Calculated properties

## TiZrS2Se2 in P-3m1
DFT-LDA results
remark: doubtful
electronic DOS in a window of about ±0.2 eV centered on the Fermi energy: 0.251 states/eV per atom

## aluminum bismuth oxide (AlBiO3) in R-3
PBE+D3(BJ) results
atomic volume: 13.9 Å^3/atom

## lead tin oxide (PbSnO2), sheet, +0.8% biaxial strain in its plane
WC results
electron band mass: 0.79 m₀

## hafnium titanium vanadium oxide (HfTi2VO8) in Cmmm
SCAN results
remark: doubtful: it includes the strain energy of another functional's geometry
formation energy per atom: -3.28 eV/atom

## Si2GeO6 in C2, -3% biaxial strain in the (001) plane, other dimensions held
DFT (PBEsol) results
electron band mass: 0.51 m₀

## MgZn6O7 in Imm2, +1% biaxial strain in the (001) plane
DFT (PBE) results
directionally averaged hole effective mass (harmonic mean): 0.528 m₀
total energy per atom referenced to zero strain: 0.715 meV atom⁻¹
⟨σ∥⟩ (tension positive): 0.954 GPa

## GeSi5N8 in I-4
HSE06@PBE results
theoretical band gap: 5.17 eV

## LuLaO2S in P3m1, -0.75% biaxial strain in the (0001) plane
GW (G₀W₀@PBE) results
remark: doubtful
theoretical band gap: 3.84 eV